Computed values

| Formula | System | Theory | Remark | Result |
|---|---|---|---|---|
| Pca2_1 Hf₀.₅Zr₀.₅O₂ (011) slab in vacuum (12 cation layers) | polar axis c, Hf and Zr in alternate planes, bare | one-shot HSE06 on r2SCAN+rVV10 orbitals and geometries | not checked against measurements; it may have no barrier to the lower form; only metastable; the k-mesh can miss a band edge | ionisation energy (polarization's positive face) 4.14 eV; ionisation energy (polarization's negative face) 7.14 eV; electron affinity (polarization's positive face) 1.37 eV; electron affinity (polarization's negative face) 4.36 eV; calculated band gap (counting any surface states) 2.77 eV |
| polar Pca2_1 Hf₀.₅Zr₀.₅O₂(001) slab between two RuAl(110) electrodes held at the same potential | 8 cation planes thick, ordered alloy, CsCl-type RuAl strained to fit the film, abrupt single-domain model, polarization counted from cubic fluorite, with 1/2 F added for each outermost cation at its top interface, at the bottom electrode | r2SCAN+rVV10 | this method missed its lab check; includes any change in the interface's bonding | change in the electron barrier on polarization switching (pointing away from the electrode minus toward it) -0.03 eV; effective screening length -0.002 Å |
| aqueous conversion of [Bi(C2H3O2)2(H2O)5]⁺ (distorted dodecahedral, singlet, ligand bound by 3 carboxyl O) to [Bi(C2H3O2)2(H2O)4]⁺ (dodecahedral, singlet, ligand bound by 4 carboxyl O) | balanced by liquid water; ligand, in any protonation state: acetate | r2SCAN-D4/SMD//B3LYP-D4 with no outer waters | not checked against measurements | standard Gibbs energy change at 25 °C -11.2 kJ/mol |
| La- and Mo-codoped o-ZrO₂ (Pca2₁), La at 12.5% and Mo at 6.25% of the cation sublattice | stress-free, one quasi-random Zr26La4Mo2O64 cell | LDA | - | mean static permittivity (at fixed strain) 31.4; static permittivity along the long axis a (at fixed strain) 23.1; static permittivity along b (at fixed strain) 33.8; static permittivity along the polar axis c (at fixed strain) 37.2 |
| a shorted capacitor of tetragonal (P42/nmc) HfO2 (100) between N-ended TiN(111) electrodes | 8 cation planes thick, clamped to the polar phase's lattice, pseudocubic indices, fourfold axis in the plane along the polar phase's long axis, rock-salt TiN strained to fit the film, abrupt single-domain model | r2SCAN+rVV10 | not checked against measurements; an electrode reconstructed; an electrode reconstructed in the reference capacitor | energy relative to the same capacitor with a polar film 136 meV per formula unit; part of the energy relative to the polar capacitor that comes from the two interfaces and the field 0.45 J/m² |
| the reaction CH3NH* → CH3N* + H* on Al/Cu-terminated θ-CuAl2(101) | - | harmonic transition-state theory on rev-vdW-DF2 | this method missed its lab check on barriers | log10 of the forward rate constant in s⁻¹ (200 °C) 1.1; log10 of the forward rate constant in s⁻¹ (300 °C) 3.3; log10 of the forward rate constant in s⁻¹ (400 °C) 4.8; log10 of the backward rate constant in s⁻¹ (300 °C, per site at unit coverages) 2.5 |
| amorphous In-Ga-Zn oxide (In:Ga:Zn = 1:2:1) | H atom (neighbours In at 1.75 Å (which has 4 O), In at 2.29 Å (5 O); nearest O at 2.56 and 2.57 Å) at an O vacancy holding one H (charge -1; as H on metal; the missing O was bonded to 2 In and 1 Ga; nearest metals Zn at 1.6 Å, Ga at 1.7 Å, In at 2.3 Å, In at 2.5 Å and In at 3.7 Å) | LAK on r2SCAN geometries | such values missed their lab check, which had only other elements; a learned potential made the glass; metals trap two of the electrons, and in HSE06 such forms are almost never as stable as charge +1 | quadrupole coupling C_Q of ²H 0.056 MHz; field-gradient asymmetry η 0.30 |
| substitutional W on Ru sites at the RuAl(110)/TiN(111) interface (N-terminated TiN) | one solute atom per 1.64 nm², matched at 13:21 surface cells, rotated by 11.3°, TiN strained by 1.7% and -1.2% | PBEsol | not checked against measurements; an idealized interface, with no sites tried inside the TiN | segregation energy from a substitutional site in bulk RuAl (negative if bound) (most stable site) -1.51 eV |
| a-In-Ga-Zn-O (In:Ga:Zn = 2:1:1) containing an Cl_i defect | at a site where it rests at charge -1 as a chloride ion, with Cl bonded to Zn at 2.30 Å, In at 2.74 Å, In at 2.85 Å, Fermi level at the conduction band minimum, against ½Cl2 | HISS | a learned potential made the glass; not checked against measurements; one site in one model; includes a lasting rearrangement of the glass | formation energy (charge -1) -1.72 eV |
| reaction Ni(CH2CHCH2)(Cp)* → Ni(CH2CHCH2)* + (Cp)* on Si-terminated NiSi2(111) precovered with 5.2 CH2CHCH2 per nm² | 1.15 nm² cell | harmonic transition-state theory on optB88-vdW//rev-vdW-DF2 | the same calculation in rev-vdW-DF2 missed its lab check on clean surfaces' barriers; counts from the reactant's rearranged layer; the top may be too high, as its layer is in a higher form than the reactant's; the search may have missed a lower arrangement of the layer; a lower path may have been missed; only an estimate, as no saddle converged; may be too fast, as any rise to the separated fragments isn't counted | log10 of the reaction probability per collision from the gas (300 °C, if the layer doesn't block it) -34.6 |
| La-Mo co-doped m-HfO₂ (P21/c), 12.5 cat% La and 6.25 cat% Mo | stress-free, one quasi-random Hf26La4Mo2O64 cell | r2SCAN+rVV10 | the monoclinic phase is strongly distorted | mean static permittivity (at fixed strain) 28.5; lowest principal static permittivity (at fixed strain) 18.2; middle principal static permittivity (at fixed strain) 29.1; highest principal static permittivity (at fixed strain) 38.2 |
| Cr diffusion in bulk hcp Ru | - | r2SCAN | this method missed its lab check | activation energy including any defect formation 4.98 eV |